Within r2SCAN ΔSCF on r2SCAN+rVV10 geometries, a surface Hf atom (bonded to 6 O, and to Cl of the adsorbate; 1.6 Å below the adsorbate-free surface's top heavy atom; one of 3 alike) beside reacted SiCl4 (split into Cl3Si (on Hf and O) and Cl (on Hf)) on hydroxyl-covered monoclinic HfO₂(-111) with OH densities of 2.3 nm⁻² (terminal) and 2.3 nm⁻² (bridging) (θ = 0.76 nm⁻²) (remark: its lab check passed, but had no case like this; its calibration, in a metal, may not carry over; other products may be lower; less sure for a transition metal in a compound) is found to have a core-level Hf 4f7/2 binding energy (from the vacuum level of the adsorbate-free surface, calibrated to one measured line) of 21.66 eV.